r2SCAN predicts that Sb substituting for Se (6-fold site) in Cs2Se2O5 (P1) (1 in 6) has a total magnetization of the cell of 1 μ_B and a maximum local spin moment of 0.295 μ_B.

r2SCAN+rVV10 gives a neutral Cd vacancy defect (site 2 of 3) in Cd3Zn4O7 (No. 160) (42-atom host supercell) (remark: doubtful) a total magnetization of the cell of 1.971 μ_B.

SevenNet-l3i5 (machine-learned potential) predicts that a substitutional Ga impurity at the Pt site in Mg4Pt2PdAu (No. 166) (1/8 substitution) has a substitution energy E_sub of 1.2 eV.

r2SCAN predicts that a substitutional Si impurity at the Al site in Zr6RhAl2 (No. 189) (1/6 substitution) has a substitution energy E_sub of -0.9 eV.

r2SCAN gives a (110)-oriented InGeI3 surface (No. 63) (8.3 Å thick) a CBM depth below vacuum of 3.6 eV.

SevenNet-0 (machine-learned potential) gives a neutral Hf vacancy in a sheet of HfSe3 (32-atom cell, Hf-rich) a defect formation enthalpy ΔHf of 5.1 eV.

PBEsol gives Ba3SrO3 (No. 160) a formation energy from the elements of -2.2 eV/atom.

r2SCAN predicts that Hf2TiSe2Te4 (No. 12) (remark: doubtful: it includes the strain energy of another functional's geometry) has a formation energy from the elements of -1.1 eV/atom.

MACE-MPA-0 (machine-learned potential) predicts that Yb2Co3NiSi4 (No. 21) has a formation energy from the elements of -0.7 eV/atom.

B3LYP gives a substitutional Pb impurity at the Sc site in SrSc2O4 (No. 63) (1/12 substitution) a calculated gap between the highest occupied and lowest unoccupied levels of 1.306 eV, a total magnetization of the cell of 1 μ_B and a maximum local spin moment of 0.202 μ_B.

PBEsol predicts that a (110)-oriented Lu2Ge2O7 surface (No. 12) (10.7 Å thick) has a CBM depth below vacuum of 3.4 eV.

r2SCAN predicts that Ta2AgAl3 (P63/mmc) has a formation energy from the elements of -0.3 eV/atom.

HSE12 gives Ru4NiAl4Ge (No. 8) a DOS near EF (about ±0.4 eV) of 0.176 states/eV per atom.

LDA gives a (001)-oriented Cd2CuP2O8 surface (No. 2) (13.0 Å thick) a maximum local spin moment of 0.000 μ_B.

PBEsol gives Zr4CuC2N (No. 166) a DOS near EF (about ±0.2 eV) of 0.600 states/eV per atom, a VRH shear modulus G of 107.9 GPa, an isotropic Young's modulus in the Voigt–Reuss–Hill (VRH) scheme of 271.3 GPa, an elastic stiffness c11 of 363.5 GPa, an elastic stiffness c12 of 89.75 GPa and an elastic stiffness c13 of 133.6 GPa.

LDA predicts that a substitutional Zr impurity at the Hf site (3-fold site) in Hf4SeS (No. 187) (1/16 substitution) (remark: doubtful: it includes the strain energy of another functional's geometry) has a substitution energy E_sub of -0.1 eV.

HISS gives Hg substituting for In (next to 11 Ag and 1 In) in Ag13In3 (Amm2) (1 in 6) (remark: doubtful) a DOS near EF (about ±0.4 eV) of 0.221 states/eV per atom.

HSE06 predicts that Rb2SrSnTe4 (I-42m) has a mean atomic volume of 40 A^3/atom.

rMS-RPBEl predicts that TiPtNiZn (No. 119) has a calculated energy band gap of 0.0 eV.

HSE06 gives a (100)-oriented Cs2AgCuBr6 surface (No. 139) (3.7 Å thick) a mean nearest-neighbour (NN) spacing of 2.634 Å, a vertical distance between the film's topmost and bottommost nuclei of 3.299 Å and a shortest interatomic distance of 2.326 Å.

HSE06 gives Sr3Ga3Al2 (No. 11) a DOS near EF (about ±0.4 eV) of 0.284 states/eV per atom.

r2SCAN predicts that a (100)-oriented VCoNi2Si5 surface (No. 44) (3.8 Å thick) (remark: doubtful: the gap is so narrow that the bands may be crossed or inverted) has a calculated energy band gap of 0.1 eV.

HISS predicts that La2AlGaO6 (P21/c) has an electron effective mass m* of 0.55 m_e.

r2SCAN gives a neutral I vacancy defect in KHgC2N2I (No. 63) (28 atoms per supercell, pure elements as reference) a defect formation enthalpy ΔHf of 3.1 eV.